First-principles data

We ran PET-OMAD-S (machine-learned potential) on PdPt6Mg [#225] and found that its longitudinal acoustic velocity (polycrystalline average) is 4.328 km/s, its polycrystalline transverse sound velocity is 2.079 km/s and its Debye temperature (elastic) is 283.0 K.
When Al2SrTe2Se2 [#30] is calculated with r2SCAN, the longitudinal acoustic velocity (polycrystalline average) is 3.446 km/s, the polycrystalline transverse sound velocity is 1.991 km/s and the Debye temperature (elastic) is 210.4 K.
We ran r2SCAN on Ba9TeSe2 [#12] and found that its longitudinal acoustic velocity (polycrystalline average) is 2.263 km/s, its polycrystalline transverse sound velocity is 1.093 km/s and its Debye temperature (elastic) is 95.71 K.
When PdAuTi6 [#200] is calculated with PET-OMAD-S (machine-learned potential), the longitudinal acoustic velocity (polycrystalline average) is 5.325 km/s, the polycrystalline transverse sound velocity is 2.886 km/s and the Debye temperature (elastic) is 382.3 K.
When RhPTe [#198] is calculated with PET-OMAD-S (machine-learned potential), the longitudinal acoustic velocity (polycrystalline average) is 5.508 km/s, the polycrystalline transverse sound velocity is 3.109 km/s and the Debye temperature (elastic) is 391.6 K.
We ran PET-MAD-S 1.6 (machine-learned potential) on YKFr2Cl6 [#225] and found that its longitudinal acoustic velocity (polycrystalline average) is 2.619 km/s, its polycrystalline transverse sound velocity is 1.308 km/s and its Debye temperature (elastic) is 132.9 K.
We ran PBEsol on Al3GaSe6 [Cm] and found that its longitudinal acoustic velocity (polycrystalline average) is 3.463 km/s, its polycrystalline transverse sound velocity is 1.987 km/s and its Debye temperature (elastic) is 218.3 K.
We ran PBEsol on AuCuPd2V6 [#38] (remark: doubtful: it relaxed to a cell whose proportions differ from the given one's by over 8%) and found that its longitudinal acoustic velocity (polycrystalline average) is 5.321 km/s, its polycrystalline transverse sound velocity is 2.383 km/s and its Debye temperature (elastic) is 335.7 K.
We ran PBEsol on La2Ag3Ga [Cm] and found that its longitudinal acoustic velocity (polycrystalline average) is 3.467 km/s, its polycrystalline transverse sound velocity is 1.599 km/s and its Debye temperature (elastic) is 188.8 K.
When ordered Hf0.25Zr0.75O2 [#1] is calculated with PBEsol, the longitudinal acoustic velocity (polycrystalline average) is 7.017 km/s, the polycrystalline transverse sound velocity is 3.850 km/s and the Debye temperature (elastic) is 571.6 K.
When Ir5RhSi4 [C2/m] is calculated with PBEsol, the longitudinal acoustic velocity (polycrystalline average) is 5.402 km/s, the polycrystalline transverse sound velocity is 2.825 km/s and the Debye temperature (elastic) is 390.9 K.
We ran PBEsol on OsVLiGe [#216] and found that its longitudinal acoustic velocity (polycrystalline average) is 5.502 km/s, its polycrystalline transverse sound velocity is 2.883 km/s and its Debye temperature (elastic) is 409.3 K.